Computed values

When MgZn₂F₆ (space group P3̄1m) (pressurized to 12 GPa) is calculated with r2SCAN, the cell length a is 4.989 angstrom, the cell parameter along the c axis is 4.216 angstrom, the D_calc is 4.918 g cm⁻³, the nearest-neighbor distance averaged over all atoms is 1.952 angstrom, the d_min(F–first shell) is 1.943 angstrom and the longest F–X distance (X = first-shell neighbor) is 1.984 angstrom.

We ran PET-OMAD-S (machine-learned potential) on TaAl (space group Cmcm) (remark: without LO-TO splitting) and found that its top zone-centre optical mode is 410 cm-1.

When SnSi₄Ge₂C (space group Pm) (ε_biax = +1% in the (001) plane) is calculated with optPBE-vdW, the computed bandgap energy is 0.00 eV.

We ran r2SCAN on Zr₂Si (space group I4/mcm) and found that its cell length a is 6.635 angstrom, its cell parameter along the c axis is 5.290 angstrom, its D_calc is 6.005 g cm⁻³, its nearest-neighbor distance averaged over all atoms is 2.768 angstrom and its mean separation ⟨d⟩ between zirconium and its 15 closest neighbors is 3.215 angstrom. As measured, it has a = 6.612, c = 5.294 Å (CuAl2 type (C16), X-ray diffraction) and a density of 6.04 g/cm³ (Al2Cu type).

We ran PBEsol on ScZrAg4Ga2 (space group P-6m2) and found that its formation energy from the elements is -0.25 eV/atom.

When Y₂InSn (space group Amm2) is calculated with LDA (remark: doubtful: it includes the strain energy of another functional's geometry), the formation energy from the elements is -0.71 eV/atom.

When SrZrNi₂ (space group P4/mmm) is calculated with HSE06, the formation energy from the elements is -0.14 eV/atom.

When Mg₄Zn₂S₄TeSe (space group Cm) (under +4.5% shear between [001] and [010]) is calculated with PET-OMat-S (machine-learned potential) (remark: without LO-TO splitting), the top zone-centre optical mode is 339 cm-1.

We ran PBEsol on KLi₄NBr₂ (space group R3̄m) and found that its formation energy from the elements is -1.04 eV/atom.

We ran SevenNet-0 (machine-learned potential) on TiCoSi (space group P4/nmm) (remark: doubtful: it relaxed to a cell whose proportions differ from the given one's by over 8%) and found that its cell volume per atom is 13.2 Å^3/atom.

We ran r2SCAN on Ga₅P₂As₂Sb (space group R3m) (pressurized to 3 GPa) and found that its change in cell volume is -3.751 %.

We ran GFN1-xTB (tight binding) on anatase TiO₂ (space group I4₁/amd) (-0.75% [100] uniaxial strain) and found that its computed bandgap energy is 1.70 eV. In experiments on unstrained TiO2 (anatase, I41/amd), the band gap is 3.2 eV (bulk value).

When Pd₂InMg (space group Fm3̄m) is calculated with PBEsol, the electron-phonon coupling strength λ is 0.327 and the electron mean free path λ (300 K) is 16.27 nm.

When Cd₃Mg₂SeTe₄ (space group I4̄m2) is calculated with r2SCAN, the average electron effective mass is 0.13 m₀.

When Ru₂Al (space group P3̄m1) is calculated with HSE06 (remark: not the ground state), the formation energy from the elements is -0.50 eV/atom.

When In₃GaSe₃S (space group R3m) (pressurized to 3 GPa) is calculated with HSE06+D3(BJ), the min. optical phonon freq. at Γ (imag. as negative) is 30.71 cm-1.

We ran WC on Ba₃As₂ (space group P3̄m1) and found that its cell volume per atom is 36.8 Å^3/atom.

We ran r2SCAN+D3(BJ) on Ca₃NbVO₈ (space group Cm) and found that its mean high-frequency relative permittivity is 3.573 and its directionally averaged long-wavelength refractive index is 1.890.

When ZrTiPt (space group P4/nmm) is calculated with r2SCAN+SOC, the DOS near EF (about ±0.2 eV) is 0.576 states/eV per atom.

We ran r2SCAN+rVV10 on Li2Pb2S3 (space group C2/m) and found that its directionally averaged hole effective mass (harmonic mean) is 0.606 m₀.

When Al₄P₃As (space group R3m) (-1.5% biaxial (0001) strain at constant perpendicular cell length) is calculated with PBEsol, the computed bandgap energy is 1.05 eV.

We ran LDA on Rb₄KH₅ (space group R3̄m) (-3% biaxial (0001) strain at constant perpendicular cell length) and found that its E(ε) − E(0) is 5.318 meV per atom and its average in-plane stress (σxx + σyy)/2 (tensile > 0) is -1.246 GPa.

When V₂Fe (space group P3̄m1) (pressurized to 2.5 GPa) is calculated with MACE-MPA-0 (machine-learned potential), the cell volume per atom is 12.2 Å^3/atom.

We ran SOGGA on Cu₃Al (space group Imm2) and found that its DOS near EF (about ±0.2 eV) is 0.291 states/eV per atom and its average vF is 8.848 10⁵ m/s.